- ferroelectric orthorhombic hafnium oxide, defect pair of an Y dopant on a Hf site and a Zr dopant on a Hf site (YHf–ZrHf), charge state +1, total spin 1, approximate point group C1: r2SCAN on HSE06 geometries (remark: the electron may be partly the host's own) combined contribution of all hafnium atoms to the net spin magnetisation -0.07 electrons, combined contribution of all oxygen atoms to the net spin magnetisation 2.07 electrons, combined contribution of all yttrium atoms to the net spin magnetisation 0.00 electrons, combined contribution of all zirconium atoms to the net spin magnetisation 0.00 electrons
- ordered Hf0.5Zr0.5O2 (Pc), defect pair of a La dopant on a Hf site and a Mg dopant on a Hf site (LaHf–MgHf), polar o-phase, (001) planes stacked Hf/Zr/Hf/Zr, q = 0, spin state S = 1/2, local symmetry ~C1: PBEsol on HSE06 geometries (remark: a lower, rearranged state exists) combined contribution of all hafnium atoms to the net spin magnetisation 0.00 electrons, combined contribution of all lanthanum atoms to the net spin magnetisation 0.00 electrons, combined contribution of all magnesium atoms to the net spin magnetisation 0.00 electrons, combined contribution of all oxygen atoms to the net spin magnetisation 1.02 electrons, combined contribution of all zirconium atoms to the net spin magnetisation -0.02 electrons